Simulation summary

cubic NdPd₃Se₄ [No. 223], (1 1 1) face
functional: r2SCAN
work function: 4.6 eV

MnCoAs [Pnma], (101) surface
functional: r2SCAN
work function: 4.2 eV

tetragonal Fe₇Ga [No. 139], (1 1 4) face
functional: r2SCAN
work function: 4.8 eV

tetragonal NiRhGe₄ [No. 123], (1 1 2) face, ISPIN = 1
functional: r2SCAN
work function: 4.8 eV

tetragonal TiTa₄Nb₄ [No. 139], (1 0 1) face
functional: r2SCAN
work function: 3.7 eV

V5Ru2Os [I4/mmm], (100) surface
functional: r²SCAN+rVV10
work function: 4.9 eV

hexagonal Hf₂RuAl₃ [No. 194], (10-10) face
functional: r2SCAN
work function: 3.8 eV

Ba4Te2I3 [P-3m1], (0001) surface
functional: r²SCAN+rVV10
work function: 3.9 eV

L21 Ni₂TaGa, (1 1 1) face, ISPIN = 1
functional: r2SCAN
work function: 4.9 eV

orthorhombic NaPb₄S₅ [No. 71], (0 1 1) face
functional: r²SCAN+rVV10
work function: 5.0 eV

Mo3Te4 [R-3], (2-1-13) surface
functional: r2SCAN
work function: 5.2 eV

rhombohedral Ti₂Al₄C₅ [No. 166], (0001) face
functional: r2SCAN
work function: 3.9 eV